According to r²SCAN+U, the (10-12) surface of Ba3Cr2MoO9 in P63/mmc (ending in Ba (out of BaO2) over half a plane of Ba, 2 O (out of BaO2) and Cr) has a surface energy of 1.24 J m⁻².

According to r2SCAN, the (10-10) surface of Ca9Ge3N2 in P-3m1 (ending in half a plane of CaGe over 2 Ca) has a surface energy of 0.79 J m⁻².

According to r2SCAN, a (110) slab of orthorhombic InBi₂S₄ in Pbam, No. 55 (terminated by Bi over S) has a surface energy of 0.25 J m⁻².

According to r²SCAN+rVV10, a (10-3) slab of monoclinic VS₃ in P2₁/m, No. 11 (terminated by S (out of VS) over S, S, V (out of VS) and VS) has a surface energy of 0.25 J m⁻².